compound & space group & theory & result \\
\hline
ordered SrTa0.5Nb0.5O3 & Fm-3m & DFT (r2SCAN) & plasma frequency 4.86 eV; RMS Fermi velocity 7.08 ×10⁵ m/s; λ × ρ0 14.7 ×10⁻¹⁶ Ω m² \\
Nb3Cr8Al & P3m1 & DFT (r2SCAN) & plasma frequency 2.76 eV; RMS Fermi velocity 2.64 ×10⁵ m/s; λ × ρ0 18.8 ×10⁻¹⁶ Ω m²; minimum plasma frequency 2.22 eV; largest principal value of ωp 2.99 eV; best-axis ρλ 17.4 ×10⁻¹⁶ Ω m² \\